Calculated properties

diamond cubic Si in Fd$\bar{3}$m, Pt–Si complex (Pt$_{Si}$–Si$_{i}$), spin magnetic moments of 1 and 0 μB in charge states +1 and 0, respectively
functional: DD-r2SCAN
remark: it has rearranged away from the named sites; such values missed their lab check
effective phonon energy (charge +1, along the +1/0 configuration coordinate): 24 meV
relaxation energy (charge 0, from the geometry of charge +1): 0.09 eV
Huang Rhys factor (charge 0, from the geometry of charge +1): 3.7
effective phonon energy (charge 0, along the +1/0 configuration coordinate): 25 meV
emission width at 0 K (electron capture at charge +1): 0.12 eV

α-Ge, S–Sn complex (SGe–SnGe), spin magnetic moments of 1 and 0 μB in charge states +1 and 0, respectively
functional: HSE06 hybrid DFT
remark: it has rearranged away from the named sites; one vibration describes it poorly; such values missed their lab check
effective phonon energy (charge +1, along the +1/0 configuration coordinate): 16 meV
Huang Rhys factor (charge 0, from the geometry of charge +1): 9.6
effective phonon energy (charge 0, along the +1/0 configuration coordinate): 15 meV

anatase TiO$_2$ in I4$_1$/amd, Ti vacancy defect (VTi), spin magnetic moments of 2 and 1 μB in charge states 0 and -1, respectively, metastable in charge state 0
functional: r2SCAN meta-GGA
remark: one charge is never the lowest (negative U); one vibration describes it poorly; such values missed their lab check
effective phonon energy (charge 0, along the 0/-1 configuration coordinate): 17 meV
Huang Rhys factor (charge -1, from the geometry of charge 0): 67
effective phonon energy (charge -1, along the 0/-1 configuration coordinate): 24 meV